DFT results

| compound | symmetry | system | functional | first structural phase transition temperature (change in average-structure symmetry, MD with a universal MLIP) [K] |
|---|---|---|---|---|
| Ba3ZnO4 | Cmm2 | temperature: 1200 | PET-MAD, by heating in classical dynamics | 112 |
| CoRuP<sub>2</sub> | P2<sub>1</sub>/m, No. 11 | temperature: 1600 | PET-MAD, by heating in classical dynamics | 250 |